Crystal & Case & Method & Remark & E$_a$(from adsorbed state, 250 °C) in the Arrhenius rate law [eV] & log10 of the forward rate constant from the adsorbed state (s⁻¹) at 250 °C & log10(k_−1/s⁻¹) for the reverse step at 250 °C & log10 γ (γ = reaction probability per collision) at 250 °C \\
\hline
methylated amorphous SiO2 (a model of SiOCH), with 2.8 Si-CH3 and 1.4 OH per nm² & reaction O-H* + HBpin → O-B(pin)* + H2 (HBpin = pinacolborane), 1.45 nm² cell, gas at 10 Pa & transition-state theory on rev-vdW-DF2//r²SCAN+rVV10 & this method missed its lab check on sticking probabilities; one patch of a glass that a learned potential made; the slab may have a lower form & 1.55 & -2.4 & -11.7 & -14.0 \\